Calculations on Sn₄NbS₈Se₂ [P3m1] with r2SCAN+rVV10 yield a density of 4.746 g/cm^3, a nearest-neighbor distance averaged over all atoms of 2.571 Å, an a of 3.637 Å, a c-axis lattice parameter of 29.99 Å and an average Nb-site bond length (6 nearest neighbors) of 2.580 Å. With HSE06+D3(BJ), we obtain for RbAs₄N₃O₆ [P6/mmm] (remark: doubtful: it includes the strain energy of another functional's geometry) an enthalpy of formation of -0.96 eV/atom. Calculations on Al₃Ir₂RuSc₃ [P6̄2m] (-1.2% axial strain in the [0001] direction) with vdW-DF3-opt1 yield a strain energy per atom of 0.839 meV atom⁻¹ and a tension-positive uniaxial stress of -1.331 GPa. Calculations on V₂MgSe₄ [Fd3̄m] with mBEEF (remark: doubtful: it includes the strain energy of another functional's geometry) yield an enthalpy of formation of -0.98 eV/atom.